Computed values

| crystal | system | functional | remark | a_iso(¹¹B) [MHz] | b(¹¹B) (A∥ = a + 2b) [MHz] |
|---|---|---|---|---|---|
| c-BN | Fe replacing B (Fe_B), charge 0, spin 5/2, about Td symmetry, nucleus: B with 4 N at 1.54 to 1.57 Å, 5.13 Å from the atom with the most spin, mean of 12 alike | r²SCAN on HSE06 geometries | in a test radical the isotropic part was over 25% off the all-electron value | 0.23 | 0.19 |